{"formula": "pristine cubic TaN(100), distorted", "case": "reaction aniline → C6H6N* + H* (by C-H scission, on the surface's metal atoms), 1.54 nm² cell", "xc": "RPBE//r²SCAN+rVV10", "remark": "r2SCAN+rVV10 missed its lab check on barriers; a structure isn't fully relaxed; its electronic state is in doubt; the ideal slab's distortion is peculiar to this cell", "reaction barrier from the adsorbed state [eV]": 1.10, "apparent barrier (transition state vs. separated reactants) [eV]": 0.84}
{"formula": "hydroxylated monoclinic HfO2(-111), with 2.3 terminal OH and 2.3 bridging OH per nm²", "case": "reaction Hf(NEtMe)4 → Hf(NEtMe)3* + NEtMe* (with further changes of bonds; Hf(NEtMe)4 = tetrakis(ethylmethylamido)hafnium), 1.31 nm² cell", "xc": "optB88-vdW//r²SCAN+rVV10", "remark": "r2SCAN+rVV10 missed its lab check on barriers; crowded by its periodic images", "reaction barrier from the adsorbed state [eV]": 0.66, "apparent barrier (transition state vs. separated reactants) [eV]": -1.60}